First-principles data

Compound  Space group  Case  Method  Remark  Result
LuNi2B2C  I4/mmm  -1.5% biaxial strain in the (001) plane  CHGNet 0.3.0 (machine-learned potential)  -  elastic strain energy 3.216 meV atom⁻¹; average in-plane normal stress (+ tensile, − compressive) -2.948 GPa
Li2InSb  P4/mmm  +2.4% biaxial strain in the (001) plane, other dimensions held  SCAN  doubtful: the k-mesh, or the interpolation on it, may be too coarse  elastic strain energy 5.383 meV atom⁻¹; average in-plane normal stress (+ tensile, − compressive) 1.667 GPa
Pb2ZrSnO6  No. 25  biaxial ε_∥ = -0.5%, (001) plane  PET-OMAD-S (machine-learned potential)  -  elastic strain energy 0.521 meV atom⁻¹; average in-plane normal stress (+ tensile, − compressive) -1.187 GPa
In5Sb4Bi  No. 160  biaxial ε_∥ = +1.6%, (0001) plane  GGA-PBEsol  -  elastic strain energy 4.564 meV atom⁻¹; average in-plane normal stress (+ tensile, − compressive) 1.265 GPa
ordered AlTe0.25Se0.5S0.25  No. 156  biaxial ε_∥ = -1.5%, (0001) plane  PBE+D2  -  elastic strain energy 4.232 meV atom⁻¹; average in-plane normal stress (+ tensile, − compressive) -1.839 GPa
PtNiGeSi  No. 31  biaxial ε_∥ = +1.5%, (100) plane  MACE-MPA-0 (machine-learned potential)  -  elastic strain energy 2.643 meV atom⁻¹; average in-plane normal stress (+ tensile, − compressive) 1.951 GPa
SnPtSe4  -  sheet, +1% biaxial strain in its plane  r2SCAN meta-GGA  -  elastic strain energy 2.133 meV atom⁻¹; avg. in-plane σ_2D (tension > 0) 0.910 N/m
ordered Sn0.5Ge0.5Bi2Te4  -  nanosheet, +2% in-plane uniaxial strain perpendicular to the shortest lattice vector, other dimensions fixed  PET-OMAD-S (machine-learned potential)  -  elastic strain energy 1.555 meV atom⁻¹; uniaxial stress (tension positive) 1.054 N/m
ordered Sc0.5Ga0.5N  No. 123  biaxial ε_∥ = +0.5%, (100) plane  GGA-PBEsol  -  elastic strain energy 0.605 meV atom⁻¹; average in-plane normal stress (+ tensile, − compressive) 2.315 GPa
ordered CdSe0.25Te0.75  No. 8  biaxial ε_∥ = -1.2%, (100) plane  Stillinger-Weber (force field)  -  elastic strain energy 2.601 meV atom⁻¹; average in-plane normal stress (+ tensile, − compressive) -1.087 GPa
V4CN3  No. 221  uniaxial strain ε = -3.6% along [001]  r2SCAN meta-GGA  doubtful  elastic strain energy 27.07 meV atom⁻¹
TiWO5  No. 31  applied [100]–[001] shear of +1.2%  PET-OMat-S (machine-learned potential)  -  elastic strain energy 0.129 meV atom⁻¹; shear stress component 0.237 GPa
GaAlNP  Pmm2  +1% biaxial strain in the (001) plane  r²SCAN+D3(BJ)  -  elastic strain energy 1.738 meV atom⁻¹; average in-plane normal stress (+ tensile, − compressive) 1.912 GPa
Pd3Ni5  Pm  +2.4% biaxial strain in the (001) plane, other dimensions held  MEAM (force field)  -  elastic strain energy 18.70 meV atom⁻¹; average in-plane normal stress (+ tensile, − compressive) 9.163 GPa
ordered Hf0.5Ti0.5SSe  -  nanosheet, uniaxial strain ε_xx = +0.5%, x ∥ shortest lattice vector  PET-OMAD-S (machine-learned potential)  -  elastic strain energy 0.195 meV atom⁻¹; uniaxial stress (tension positive) 0.331 N/m
Pb3SnS4  P4/mmm  +0.8% biaxial strain in the (110) plane  PET-OMat-S (machine-learned potential)  -  elastic strain energy 1.354 meV atom⁻¹; average in-plane normal stress (+ tensile, − compressive) 1.008 GPa
hcp Au  P63/mmc  -0.8% biaxial strain in the (11-20) plane  PET-OMat-S (machine-learned potential)  -  elastic strain energy 0.304 meV atom⁻¹; average in-plane normal stress (+ tensile, − compressive) -0.352 GPa
tetragonal SrTiO3  -  uniaxial strain ε = +1% along [001]  PET-OMat-S (machine-learned potential)  -  elastic strain energy 0.859 meV atom⁻¹; uniaxial tensile stress (negative in compression) 2.280 GPa
ordered Sc0.5In0.5N  No. 156  (0001)-plane biaxial strain: -3%, cell clamped out of plane  revPBE+D3(BJ)-ATM  -  elastic strain energy 29.87 meV atom⁻¹; average in-plane normal stress (+ tensile, − compressive) -11.41 GPa
Li3CuO3  No. 136  biaxial ε_∥ = -1.5%, (001) plane  GGA-PBE  -  elastic strain energy 2.057 meV atom⁻¹; average in-plane normal stress (+ tensile, − compressive) -1.902 GPa
Co3Ag  No. 47  biaxial ε_∥ = +3%, (001) plane  GGA-PBEsol  doubtful  elastic strain energy 18.59 meV atom⁻¹
ordered Ge0.75Si1.25C  No. 6  (100)-plane biaxial strain: +1.6%, cell clamped out of plane  r2SCAN meta-GGA  doubtful  elastic strain energy 5.917 meV atom⁻¹
Mg4GeSiO8  P3m1  +1.5% biaxial strain in the (0001) plane  DFT-LDA  -  elastic strain energy 3.290 meV atom⁻¹; average in-plane normal stress (+ tensile, − compressive) 3.271 GPa
HfNiSi2  No. 31  ε = +1.5% along [100], all other strain components zero  MACE-MPA-0 (machine-learned potential)  -  elastic strain energy 2.363 meV atom⁻¹; uniaxial tensile stress (negative in compression) 3.496 GPa
graphite (C)  No. 194  biaxial ε_∥ = +0.5%, (0001) plane  GFN1-xTB (tight binding)  -  elastic strain energy 1.974 meV atom⁻¹; average in-plane normal stress (+ tensile, − compressive) 7.311 GPa
Sb2SeTe2  -  nanosheet, biaxial strain ε_∥ = +1%  GGA-PBEsol  -  elastic strain energy 1.561 meV atom⁻¹; avg. in-plane σ_2D (tension > 0) 0.827 N/m
Sc2InN3  No. 164  (0001)-plane biaxial strain: +2.4%, cell clamped out of plane  GGA-PBE  -  elastic strain energy 18.64 meV atom⁻¹; average in-plane normal stress (+ tensile, − compressive) 10.38 GPa
double perovskite MgLa2TiO6  -  biaxial ε_∥ = -3%, (001) plane  PET-MAD-S 1.6 (machine-learned potential)  -  elastic strain energy 20.04 meV atom⁻¹; average in-plane normal stress (+ tensile, − compressive) -8.978 GPa
ordered VOCl0.5Br0.5  -  nanosheet, biaxial strain ε_∥ = +2.4%  MACE-MPA-0 (machine-learned potential)  -  elastic strain energy 10.96 meV atom⁻¹; avg. in-plane σ_2D (tension > 0) 3.196 N/m
rock-salt SnTe  -  uniaxial strain ε = +1.6% along [110]  r2SCAN meta-GGA  -  elastic strain energy 1.374 meV atom⁻¹; uniaxial tensile stress (negative in compression) 0.739 GPa
AgLiS  No. 63  (010)-plane biaxial strain: +2%, cell clamped out of plane  DFT-LDA  -  elastic strain energy 2.314 meV atom⁻¹; average in-plane normal stress (+ tensile, − compressive) 1.172 GPa
Ga3AlN4  R-3m  +0.75% biaxial strain in the (0001) plane  PET-OMat-S (machine-learned potential)  -  elastic strain energy 1.794 meV atom⁻¹; average in-plane normal stress (+ tensile, − compressive) 4.016 GPa